{"compound": "amorphous Al89Nb11 oxide", "method": "r2SCAN+rVV10", "remark": "a learned potential made the glass", "amorphous limit of thermal conductivity (Cahill–Pohl) at 300 K [W/(m·K)]": 1.4, "Cahill-Pohl minimum thermal conductivity at high temperature [W/(m·K)]": 1.8, "compressional wave velocity [km/s]": 7.61, "shear sound velocity [km/s]": 4.14}
{"compound": "melt-quenched amorphous Te0.62Sb0.31Se0.07", "method": "r2SCAN+rVV10", "remark": "a learned potential made the glass", "material density [g/cc]": 5.826, "Young's modulus [GPa]": 21.040, "CN_avg": 2.593, "average bond distance [Å]": 2.867, "formation energy per atom [eV atom⁻¹]": 0.003}
{"compound": "amorphous Sb19Ge12Se41Te28", "method": "r2SCAN+rVV10", "remark": "a learned potential made the glass", "harmonic phonon specific heat at 500 K [kJ/(kg K)]": 0.246, "harmonic phonon specific heat at 600 K [kJ/(kg K)]": 0.247}
{"compound": "melt-quenched amorphous Si0.71B0.29Ox", "method": "r2SCAN+rVV10", "remark": "a learned potential made the glass; the cells have voids", "average BEC of B [e]": 2.20, "average BEC of O [e]": -1.58, "average BEC of Si [e]": 3.23}
{"compound": "melt-quenched amorphous Ni0.72N0.28", "method": "r2SCAN meta-GGA", "remark": "a learned potential made the glass", "harmonic phonon specific heat at 500 K [kJ/(kg K)]": 0.501, "harmonic phonon specific heat at 600 K [kJ/(kg K)]": 0.512}
{"compound": "melt-quenched amorphous Zr0.47Al0.31Hf0.11Y0.11Ox", "method": "r2SCAN+rVV10", "remark": "a learned potential made the glass; this method failed its lab check; its conductivities tend to be low", "κ_AF at 100 K [W/(m·K)]": 0.441, "κ_AF at 150 K [W/(m·K)]": 0.641, "κ_AF at 200 K [W/(m·K)]": 0.790, "κ_AF at 250 K [W/(m·K)]": 0.898, "κ_AF at 400 K [W/(m·K)]": 1.07, "κ_AF at 500 K [W/(m·K)]": 1.13}
{"compound": "amorphous Si72Ti16Al12 oxide", "method": "r2SCAN+rVV10", "remark": "a learned potential made the glass", "material density [g/cc]": 2.486, "Young's modulus [GPa]": 74.152, "mean cation coordination number": 4.084, "average bond distance [Å]": 1.673, "formation energy per atom [eV atom⁻¹]": -3.013}
{"compound": "amorphous Si80Na15Zn5 oxide", "method": "r2SCAN+rVV10", "remark": "a learned potential made the glass", "material density [g/cc]": 2.424, "Young's modulus [GPa]": 59.672, "mean cation coordination number": 4.188, "average bond distance [Å]": 1.796, "formation energy per atom [eV atom⁻¹]": -2.862}
{"compound": "melt-quenched amorphous Se0.77Sb0.23", "method": "r2SCAN+rVV10", "remark": "a learned potential made the glass; this method failed its lab check; its conductivities tend to be low", "κ_AF at 600 K [W/(m·K)]": 0.150}
{"compound": "amorphous Si42B37Al21 oxynitride with 47% N", "method": "r2SCAN with HSE06's shift", "remark": "a learned potential made the glass", "calculated Tauc gap energy E_T [eV]": 4.941, "RI at 633 nm": 1.739}
{"compound": "amorphous tantalum-aluminum (50 at.% Ta and 50 at.% Al)", "method": "r2SCAN meta-GGA", "remark": "a learned potential made the glass; some cells are partly ordered; this method failed its lab check", "thermal conductivity (electronic + lattice) at 300 K [W/(m·K)]": 3.88, "electronic thermal conductivity κ_e at T = 300 K [W/(m·K)]": 3.49, "κ_L(300 K) [W/(m·K)]": 0.39}
{"compound": "melt-quenched amorphous silicon aluminum oxynitride (Si0.56Al0.44O0.909N0.581)", "method": "a learned potential", "mass density ρ_m [g/cc]": 2.782, "atomic number density ρ_0 [atoms/nm³]": 82.978, "mean cation coordination number": 4.120}
{"compound": "amorphous Zn56Sn34W10 oxide", "method": "r2SCAN with HSE06's shift", "remark": "a learned potential made the glass", "calculated Tauc gap energy E_T [eV]": 2.994, "RI at 633 nm": 2.064}
{"compound": "amorphous Fe65Hf19B16", "method": "r2SCAN meta-GGA", "remark": "a learned potential made the glass", "material density [g/cc]": 9.50}
{"compound": "melt-quenched amorphous SiNH (atomic ratio Si:N:H = 38:27:35, mass density 2.098 g cm⁻³)", "method": "r2SCAN+rVV10", "remark": "a learned potential made the glass", "cell pressure [GPa]": 0.6}
{"compound": "melt-quenched amorphous Ge0.34Sb0.34Te0.32", "method": "r2SCAN with HSE06's shift", "remark": "a learned potential made the glass; this method failed a lab check: Tauc gap, between like materials", "calculated Tauc gap energy E_T [eV]": 0.310}
{"compound": "amorphous Hf55Si34Al11 oxynitride with 50% N", "method": "r2SCAN+rVV10", "remark": "a learned potential made the glass; this method failed its lab check; its conductivities tend to be low", "κ_AF at 100 K [W/(m·K)]": 0.320, "κ_AF at 150 K [W/(m·K)]": 0.451, "κ_AF at 200 K [W/(m·K)]": 0.557, "κ_AF at 250 K [W/(m·K)]": 0.639, "κ_AF at 400 K [W/(m·K)]": 0.787, "κ_AF at 500 K [W/(m·K)]": 0.837}
{"compound": "a-Co0.6B0.28Ni0.12", "method": "r2SCAN meta-GGA", "remark": "a learned potential made the glass", "harmonic phonon specific heat at 100 K [kJ/(kg K)]": 0.222, "harmonic phonon specific heat at 150 K [kJ/(kg K)]": 0.323, "harmonic phonon specific heat at 200 K [kJ/(kg K)]": 0.388, "harmonic phonon specific heat at 250 K [kJ/(kg K)]": 0.430, "harmonic phonon specific heat at 300 K [kJ/(kg K)]": 0.459, "harmonic phonon specific heat at 400 K [kJ/(kg K)]": 0.493}
{"compound": "a-Mo0.55Ni0.34Co0.11", "method": "r2SCAN meta-GGA", "remark": "a learned potential made the glass; some cells are partly ordered", "harmonic phonon specific heat at 500 K [kJ/(kg K)]": 0.307, "harmonic phonon specific heat at 600 K [kJ/(kg K)]": 0.309}
{"compound": "melt-quenched amorphous In0.61Ge0.25Zr0.14Ox", "method": "r2SCAN+rVV10", "remark": "a learned potential made the glass", "harmonic phonon specific heat at 500 K [kJ/(kg K)]": 0.470, "harmonic phonon specific heat at 600 K [kJ/(kg K)]": 0.485}
{"compound": "amorphous Si94Ca6 oxynitride with 80% N", "method": "r2SCAN+rVV10", "remark": "a learned potential made the glass", "harmonic phonon specific heat at 100 K [kJ/(kg K)]": 0.176, "harmonic phonon specific heat at 150 K [kJ/(kg K)]": 0.326, "harmonic phonon specific heat at 200 K [kJ/(kg K)]": 0.464, "harmonic phonon specific heat at 250 K [kJ/(kg K)]": 0.586, "harmonic phonon specific heat at 300 K [kJ/(kg K)]": 0.689, "harmonic phonon specific heat at 400 K [kJ/(kg K)]": 0.844}
{"compound": "amorphous Zr70Ti30 oxide", "method": "r2SCAN+rVV10", "remark": "a learned potential made the glass; this method failed its lab check; its conductivities tend to be low", "κ_AF at 600 K [W/(m·K)]": 1.29}
{"compound": "melt-quenched amorphous indium-gallium-zinc-oxygen (14.3 at.% In, 14.3 at.% Ga, 14.3 at.% Zn and 57.1 at.% O)", "system": "N_O center, site-averaged, E_F at the VBM, chemical potentials referenced to molecular N2 and O2", "method": "HSE06 hybrid DFT", "remark": "this method failed its lab check; a learned potential made the glass", "formation energy in charge state +1 [eV]": 2.85, "formation energy in charge state 0 [eV]": 4.66, "formation energy in charge state -1 [eV]": 6.35}
{"compound": "amorphous Al45Si39Hf16 oxynitride with 43% N", "method": "r2SCAN meta-GGA", "remark": "a learned potential made the glass", "ε(0)": 10.635}
{"compound": "amorphous Al44Y23Hf19Ti14 oxide", "method": "r2SCAN+rVV10", "remark": "a learned potential made the glass; this method failed its lab check; its conductivities tend to be low", "thermal conductivity (Allen-Feldman, 300 K) [W/(m·K)]": 0.961, "thermal diffusivity (300 K) [mm²/s]": 0.393}
{"compound": "melt-quenched amorphous Nb0.5Ti0.5Ox", "method": "r2SCAN+rVV10", "remark": "a learned potential made the glass", "amorphous limit of thermal conductivity (Cahill–Pohl) at 300 K [W/(m·K)]": 1.0, "Cahill-Pohl minimum thermal conductivity at high temperature [W/(m·K)]": 1.2, "compressional wave velocity [km/s]": 5.41, "shear sound velocity [km/s]": 2.95}
{"compound": "melt-quenched amorphous Hf0.92Nb0.08Ox", "method": "r2SCAN+rVV10", "remark": "a learned potential made the glass; this method failed its lab check; its conductivities tend to be low", "κ_AF at 600 K [W/(m·K)]": 1.04}
{"compound": "melt-quenched amorphous zinc indium tin oxide (In/(Zn+In+Sn) = 0.33, Sn/(Zn+In+Sn) = 0.24)", "method": "r2SCAN+rVV10", "remark": "a learned potential made the glass; this method failed its lab check; its conductivities tend to be low", "thermal conductivity (Allen-Feldman, 300 K) [W/(m·K)]": 0.781, "thermal diffusivity (300 K) [mm²/s]": 0.304}
{"compound": "amorphous Si41H38N21 at 2.170 g/cm³", "method": "r2SCAN with HSE06's shift", "remark": "a learned potential made the glass; this method failed a lab check: refractive index", "RI at 633 nm": 2.383}
{"compound": "melt-quenched amorphous Ta0.52Hf0.48Ox", "method": "r2SCAN+rVV10", "remark": "a learned potential made the glass", "average BEC of Hf [e]": 5.20, "average BEC of O [e]": -2.49, "average BEC of Ta [e]": 6.02}
{"compound": "melt-quenched amorphous hafnium-silicon-oxygen (16.7 at.% Hf, 16.7 at.% Si and 66.7 at.% O)", "system": "As_Hf center, site-to-site average", "method": "HSE06 hybrid DFT", "remark": "this method failed its lab check; a learned potential made the glass", "effective U for charge state 0 [eV]": -0.96}
{"compound": "melt-quenched amorphous Hf0.67Nb0.33Ox", "method": "r2SCAN+rVV10", "remark": "a learned potential made the glass", "ε_∞": 4.52, "static permittivity ε_s": 20.9}